Simulation summary

compound  symmetry  case  theory  remark  electron affinity [eV]
orthorhombic Sr$_3$AsN  Pnma  (1 2 1) surface plane, terminated by 4 Sr over Sr, from the bulk band edges  r2SCAN+rVV10  The ionisation energy lies outside the usual range, so it may be wrong  0.66
Cu2Al2Se3S  C2  (001) surface, ending in Cu over Se, from the bulk band edges  DFT-HSE06  -  3.38
tetragonal Zn$_4$BeS$_5$  I-4m2  (1 0 0) surface plane, terminated by Zn$_4$BeS$_5$ over Zn$_4$BeS$_5$, from the bulk band edges  DFT-r2SCAN  -  3.22
In2CrTiF8  P-1  (010) surface, ending in half a plane of In over 2 F, from the bulk band edges  DFT-HSE06  -  2.36
orthorhombic KSrNb$_2$O$_6$F  Immm  (0 0 1) surface plane, terminated by K over 2 O, from the bulk band edges  DFT-HSE06  -  2.04
defect chalcopyrite HgGa$_2$S$_4$  I-4  (1 0 0) surface plane, terminated by half a layer of S over half a layer of S and HgGa$_2$, from the bulk band edges  DFT-HSE06  -  4.88
Mg2HgZnSe4  I-42m  (110) surface, ending in HgZnSe2 over Se, from the bulk band edges  DFT-HSE06  -  4.55
triclinic C$_{18}$H$_{20}$CuN$_4$O$_6$  P-1  (0 1 0) surface plane, terminated by H over O (out of COH), N, H, C, CH (out of COH), CH, C and C, from the bulk band edges  r2SCAN+rVV10  -  3.13
orthorhombic Na$_3$Ca$_2$BiO$_6$  Fddd  (0 1 0) surface plane, terminated by O over Na$_3$Ca$_2$BiO$_4$, from the bulk band edges  DFT-HSE06  -  2.59
monoclinic CoSi$_3$P$_3$  P2$_1$  (0 0 1) surface plane, terminated by P over SiP, from the bulk band edges  DFT-HSE06  -  4.08
SmCrS3  Pnma  (101) surface, ending in S over Sm, from the bulk band edges  DFT-r2SCAN  4f levels left out  5.13
beta-SeO$_2$  -  (0 1 0) surface plane, terminated by O over SeO, from the bulk band edges  DFT-HSE06  -  4.21
KNiCl3  P63cm  (11-20) surface, ending in KCl over 2 Cl, from the bulk band edges  DFT-HSE06  -  2.56
stannite Cu$_2$CdSnS$_4$  -  (0 0 1) surface plane, terminated by half a layer of Cu over 2 S, from the bulk band edges  DFT-r2SCAN  -  4.71
tetragonal Si$_2$BAs  I-42d  (1 1 2) surface plane, terminated by BAs over Si, from the bulk band edges  DFT-r2SCAN  -  4.86
monoclinic SrV$_3$O$_8$  C2/m  (0 0 1) surface plane, terminated by half a layer of Sr over O, from the bulk band edges  DFT-HSE06  -  3.19
trigonal ordered AgIn$_{0.5}$Ga$_{0.5}$O$_2$  P-3m1  (01-11) surface plane, terminated by half a layer of Ga over O, from the bulk band edges  DFT-r2SCAN  -  4.35
CaNb2O4  Pbcm  (110) surface, ending in 2 Nb over 4 O and Ca, from the bulk band edges  DFT-r2SCAN  -  2.14
MgCd7Te8  F-43m  (210) surface, ending in half a plane of Te over MgCd3, from the bulk band edges  r2SCAN+rVV10  -  4.62
monoclinic CaGa$_4$O$_7$  C2/c  (1 0 0) surface plane, terminated by half a layer of CaO over 2 O, from the bulk band edges  DFT-r2SCAN  -  3.06
triclinic In$_2$O(PO$_4$)  P-1  (0 1 -1) surface plane, terminated by O over O and In, from the bulk band edges  DFT-HSE06  -  4.47
Ge(SO3)2  P21/c  (10-1) surface, ending in O over O and O, from the bulk band edges  DFT-HSE06  -  4.16
cubic La$_3$Bi$_5$O$_{12}$  I-43m  (2 1 1) surface plane, terminated by La$_2$Bi$_2$O over O, from the bulk band edges  DFT-r2SCAN  -  1.85
triclinic ordered Hf$_{0.25}$Ti$_{0.75}$O$_2$  P-1  (0 1 -1) surface plane, terminated by TiO over half a layer of O and 2 O, from the bulk band edges  DFT-HSE06  -  4.39